Simulation summary

Calculations on Ga5Al3TiO14 (P1) with GGA-PBEsol yield a bulk modulus of 217 GPa.